Simulation summary

At the DFT (r2SCAN) level, tetragonal Ca₂Cu₄Mg (I4/mcm, tetragonal) shows a Ca 3d PDOS at E_F (states/eV/Ca atom) of 0.40 and a Cu 3d PDOS at E_F (states/eV/Cu atom) of 0.061. At the r2SCAN+rVV10 level, rhombohedral CaISbYb (R3m, rhombohedral) shows a Ca 3d PDOS at E_F (states/eV/Ca atom) of 0.010, an Yb 5d PDOS at E_F (states/eV/Yb atom) of 0.011, an Yb 4f PDOS at E_F (states/eV/Yb atom) of 1.17, a Sb 5s PDOS at E_F (states/eV/Sb atom) of 0.00, a Sb 5p PDOS at E_F (states/eV/Sb atom) of 0.007 and an I 5p PDOS at E_F (states/eV/I atom) of 0.002. At the DFT (r2SCAN) level, Zr2PtGa8 (P4/mmm) shows a Zr 4d PDOS at E_F (states/eV/Zr atom) of 0.53, a Pt 5d PDOS at E_F (states/eV/Pt atom) of 0.13, a Ga 4s PDOS at E_F (states/eV/Ga atom) of 0.067 and a Ga 4p PDOS at E_F (states/eV/Ga atom) of 0.18. At the r2SCAN+rVV10 level, monoclinic ordered K₁.₅Na₀.₅UTe₃ (C2/m, monoclinic) shows a U 6d PDOS at E_F (states/eV/U atom) of 0.052, a U 5f PDOS at E_F (states/eV/U atom) of 0.86, a Te 5s PDOS at E_F (states/eV/Te atom) of 0.004 and a Te 5p PDOS at E_F (states/eV/Te atom) of 0.065. At the DFT (r2SCAN) level, monoclinic Cu₂IrNi₆ (C2/m, monoclinic) shows a Ni 3d PDOS at E_F (states/eV/Ni atom) of 1.27, an Ir 5d PDOS at E_F (states/eV/Ir atom) of 0.90 and a Cu 3d PDOS at E_F (states/eV/Cu atom) of 0.25. At the DFT (r2SCAN) level, orthorhombic Gd₂Ir₃LaMg₃ (Amm2, orthorhombic) shows a La 5d PDOS at E_F (states/eV/La atom) of 0.71, a La 4f PDOS at E_F (states/eV/La atom) of 0.072, a Gd 5d PDOS at E_F (states/eV/Gd atom) of 0.60, a Gd 4f PDOS at E_F (states/eV/Gd atom) of 0.028 and an Ir 5d PDOS at E_F (states/eV/Ir atom) of 0.26. According to DFT (r2SCAN), orthorhombic GeNbNi (Pnma, orthorhombic) has a Nb 4d PDOS at E_F (states/eV/Nb atom) of 0.82, a Ni 3d PDOS at E_F (states/eV/Ni atom) of 0.61, a Ge 4s PDOS at E_F (states/eV/Ge atom) of 0.010 and a Ge 4p PDOS at E_F (states/eV/Ge atom) of 0.14. According to DFT (r2SCAN), tetragonal Ga₅Mg₄Ru (I4mm, tetragonal) has a Ru 4d PDOS at E_F (states/eV/Ru atom) of 0.19, a Ga 4s PDOS at E_F (states/eV/Ga atom) of 0.040 and a Ga 4p PDOS at E_F (states/eV/Ga atom) of 0.17. According to DFT (r2SCAN), orthorhombic Ni₄Sc₃Si₄ (Immm, orthorhombic) has a Sc 3d PDOS at E_F (states/eV/Sc atom) of 0.61, a Ni 3d PDOS at E_F (states/eV/Ni atom) of 0.47 and a Si 3p PDOS at E_F (states/eV/Si atom) of 0.31. According to DFT (r2SCAN), orthorhombic InLu₂Ni₂ (Cmmm, orthorhombic) has a Lu 5d PDOS at E_F (states/eV/Lu atom) of 0.43, a Lu 4f PDOS at E_F (states/eV/Lu atom) of 0.003, a Ni 3d PDOS at E_F (states/eV/Ni atom) of 0.39, an In 5s PDOS at E_F (states/eV/In atom) of 0.036 and an In 5p PDOS at E_F (states/eV/In atom) of 0.41. At the r2SCAN+rVV10 level, trigonal BiPSi (P3m1, trigonal) shows a Si 3p PDOS at E_F (states/eV/Si atom) of 0.012, a Bi 6s PDOS at E_F (states/eV/Bi atom) of 0.019, a Bi 6p PDOS at E_F (states/eV/Bi atom) of 0.37 and a P 3p PDOS at E_F (states/eV/P atom) of 0.024. At the DFT (r2SCAN) level, cubic CGaSm₃ (Pm3̄m, cubic) shows a Sm 5d PDOS at E_F (states/eV/Sm atom) of 0.21, a Ga 4s PDOS at E_F (states/eV/Ga atom) of 0.003, a Ga 4p PDOS at E_F (states/eV/Ga atom) of 0.25 and a C 2p PDOS at E_F (states/eV/C atom) of 0.33. At the DFT (r2SCAN) level, tetragonal AuLaSi₃ (I4mm, tetragonal) shows a La 5d PDOS at E_F (states/eV/La atom) of 0.37, a La 4f PDOS at E_F (states/eV/La atom) of 0.11, an Au 5d PDOS at E_F (states/eV/Au atom) of 0.069 and a Si 3p PDOS at E_F (states/eV/Si atom) of 0.19. According to DFT (r2SCAN), orthorhombic Hf₂Ni₄Si₄Ti (Immm, orthorhombic) has a Hf 5d PDOS at E_F (states/eV/Hf atom) of 0.21, a Ti 3d PDOS at E_F (states/eV/Ti atom) of 0.26, a Ni 3d PDOS at E_F (states/eV/Ni atom) of 0.26 and a Si 3p PDOS at E_F (states/eV/Si atom) of 0.11. At the DFT (r2SCAN) level, orthorhombic AuCTi₃ (Cmcm, orthorhombic) shows a Ti 3d PDOS at E_F (states/eV/Ti atom) of 0.88, an Au 5d PDOS at E_F (states/eV/Au atom) of 0.13 and a C 2p PDOS at E_F (states/eV/C atom) of 0.056. According to DFT (r2SCAN), monoclinic Ce₃Hf₂P₆Zr (C2/m, monoclinic) has a Ce 5d PDOS at E_F (states/eV/Ce atom) of 0.36, a Ce 4f PDOS at E_F (states/eV/Ce atom) of 1.51, a Hf 5d PDOS at E_F (states/eV/Hf atom) of 0.59, a Zr 4d PDOS at E_F (states/eV/Zr atom) of 0.81 and a P 3p PDOS at E_F (states/eV/P atom) of 0.096.